Task: estimate the r2SCAN meta-GGA result for ordered B-for-Al substitution (1 per 4 Al sites) in aluminum nitride (P6<sub>3</sub>mc) (wurtzite structure, neutral Al3BN4 cell of symmetry Cm, B fills whole (0001) planes, in tension along [0001], other stresses relaxed) (remark: the cell distorts with no load, and only one orientation of that was followed; B has broken a bond, so the cell is no longer wurtzite).
Answer: Al-N bond length (most elongated bond of this type) under a tensile strain of 12.5% 2.076 angstrom, Al-N bond length (most elongated bond of this type) under a tensile strain of 15% 2.148 angstrom, Al-N bond length (most elongated bond of this type) under a tensile strain of 17.5% 2.249 angstrom, Al-N bond length (most elongated bond of this type) under a tensile strain of 18.8% 2.298 angstrom and Al-N bond length (most elongated bond of this type) under a tensile strain of 20% 2.362 angstrom